Computed values

Q: What does r²SCAN give for charge-compensated Ga-doped tetragonal ZrO₂ (P42/nmc) with Ga on 12.5% of cation sites and vacancies on 3.12% of O sites (0% biaxial strain relative to the polar phase's (111) plane, lowest-energy orientation for this phase, one Zr₂₈Ga₄O₆₂ SQS cell) (remark: the same calculation in r2SCAN+rVV10 missed its lab check; the tetragonal cell is distorted, and is tetragonal only on average)?
A: The εr^S (static, mean) is 31.4, the clamped out-of-plane static dielectric constant, with the fourfold axis tilted about 55° from the normal is 26.7, the lowest principal clamped static permittivity ε^S is 24.1, the intermediate principal static dielectric constant at constant strain is 34.2 and the highest principal static relative permittivity at constant strain is 35.9.

Q: What does GGA-PBEsol give for tetragonal (P42/nmc) HfO2 with La on 12.5% of the cation sites and Mo on 6.25% of the cation sites (stress-free, one quasi-random Hf26La4Mo2O64 cell) (remark: the same calculation in r2SCAN+rVV10 missed its lab check; the tetragonal cell is distorted, and is tetragonal only on average)?
A: The εr^S (static, mean) is 34.4, the lowest principal clamped static permittivity ε^S is 25.1, the intermediate principal static dielectric constant at constant strain is 34.0 and the highest principal static relative permittivity at constant strain is 44.1.

Q: What does LDA give for charge-compensated Tb-doped tetragonal HfO₂ (P42/nmc) with Tb on 18.8% of cation sites and vacancies on 4.69% of O sites (fully relaxed, single Hf₂₆Tb₆O₆₁ SQS) (remark: the same calculation in r2SCAN+rVV10 missed its lab check; the tetragonal cell is distorted, and is tetragonal only on average; linear only in small fields; functionals disagree widely; nearer to cubic than to tetragonal)?
A: The εr^S (static, mean) is 27.8, the lowest principal clamped static permittivity ε^S is 25.5, the intermediate principal static dielectric constant at constant strain is 26.4 and the highest principal static relative permittivity at constant strain is 31.3.

Task: estimate the GGA-PBEsol result for Y/V co-doped tetragonal HfO₂ (P42/nmc) with 3.12% Y and 3.12% V on the cation sites (fully relaxed, single Hf₃₀YVO₆₄ SQS) (remark: the same calculation in r2SCAN+rVV10 missed its lab check; the tetragonal cell is distorted, and is tetragonal only on average; the cell is held, and may deform if free; linear only in small fields).
Answer: εr^S (static, mean) 34.7, lowest principal clamped static permittivity ε^S 20.0, intermediate principal static dielectric constant at constant strain 38.6 and highest principal static relative permittivity at constant strain 45.5

Task: estimate the r²SCAN+rVV10 with PBEsol's Born charges and ε∞ result for rock-salt CaO with 2 Mg for Ca in 16 formula units (one quasi-random cell, stress-free, space group Fmmm, pseudocubic axes a ≤ b ≤ c, single domain at 0 K and fixed strain) (remark: this method missed its lab check).
Answer: mean static relative permittivity 16.7, εs along a 16.5, total (electronic + ionic) dielectric constant along b 16.8 and static dielectric constant along c 16.8

Q: What does r²SCAN+rVV10 with PBEsol's Born charges and ε∞ give for the 8-formula-unit perovskite BaZrO₃ cell containing 1 Y in place of Zr and 1 H on interstitial sites (stress-free P1 cell, most stable ordering found, pseudocubic frame with a ≤ b ≤ c, single-domain state at 0 K, strain held fixed) (remark: this method missed its lab check; the cell is polar, so this may be a frozen ferroelectric's response)?
A: The mean static relative permittivity is 44.7, the εs along a is 40.4, the total (electronic + ionic) dielectric constant along b is 52.2 and the static dielectric constant along c is 41.4.

Q: What does LDA give for perovskite PbTiO₃:Zr (6 Zr_Ti per 8 f.u.) (one SQS, stress-free, space group Cc, pseudocubic axes a ≤ b ≤ c, single domain at 0 K and fixed strain) (remark: the same calculation in r2SCAN+rVV10 missed its lab check; the cell is polar, so this may be a frozen ferroelectric's response)?
A: The mean static relative permittivity is 83.5, the εs along a is 93.7, the total (electronic + ionic) dielectric constant along b is 93.7 and the static dielectric constant along c is 63.1.

Q: What does LDA give for ZrO₂:Sn (6.25 cat%) in the monoclinic P21/c phase (0% biaxial strain relative to the polar phase's (111) plane, lowest-energy orientation for this phase, one Zr₃₀Sn₂O₆₄ SQS cell) (remark: not checked against measurements; the monoclinic phase is strongly distorted)?
A: The εr^S (static, mean) is 25.0, the clamped static ε⊥, with the long axis at approx. 55° and the twofold axis at approx. 55° to the film normal and the normal within its acute angle is 22.4, the mean high-frequency relative permittivity is 5.26, the lowest principal clamped static permittivity ε^S is 17.0, the intermediate principal static dielectric constant at constant strain is 23.6 and the highest principal static relative permittivity at constant strain is 34.4.

Task: estimate the r²SCAN+rVV10 result for 6.25 cat.% Gd + 3.12 cat.% Si co-doped tetragonal Hf₀.₅Zr₀.₅O₂ (P42/nmc) with compensating O vacancies on 1.56% of O sites (fully relaxed, single Zr₁₅Hf₁₄Gd₂SiO₆₃ SQS) (remark: this method missed its lab check).
Answer: εr^S (static, mean) 34.8, lowest principal clamped static permittivity ε^S 20.5, intermediate principal static dielectric constant at constant strain 40.6 and highest principal static relative permittivity at constant strain 43.2

Task: estimate the r²SCAN result for monoclinic (P21/c) Hf0.5Zr0.5O2 with Ca on 3.12% of the cation sites and Ta on 6.25% of the cation sites (stress-free, one quasi-random Zr15Hf14Ta2CaO64 cell).
Answer: εr^S (static, mean) 19.4, lowest principal clamped static permittivity ε^S 15.7, intermediate principal static dielectric constant at constant strain 20.2 and highest principal static relative permittivity at constant strain 22.1

Task: estimate the r²SCAN+rVV10 with PBEsol's Born charges and ε∞ result for a CaTiO₃/CaZrO₃ superlattice (perovskite structure, (111) orientation) (P21/c symmetry, 1/1 cation layers per period, zero-stress geometry, a ≤ b ≤ c in pseudocubic notation, single-domain state at constant strain and 0 K) (remark: this method missed its lab check; r2SCAN+rVV10 overestimates undoped CaTiO3's permittivity).
Answer: mean static relative permittivity 56.2, cross-plane static dielectric constant κ 54.7, εs along a 62.1, total (electronic + ionic) dielectric constant along b 53.2 and static dielectric constant along c 53.2

Q: What does LDA give for perovskite CaTiO3 with 1 K for Ca and 1 Ta for Ti in 8 formula units (one quasi-random cell, stress-free, space group P1, pseudocubic axes a ≤ b ≤ c, single domain at 0 K and fixed strain) (remark: the same calculation in r2SCAN+rVV10 missed its lab check; the perovskite cell's tilts and polarity may come from its cation order; the cell is polar, so this may be a frozen ferroelectric's response; r2SCAN+rVV10 overestimates undoped CaTiO3's permittivity)?
A: The mean static relative permittivity is 216, the εs along a is 160, the total (electronic + ionic) dielectric constant along b is 383 and the static dielectric constant along c is 105.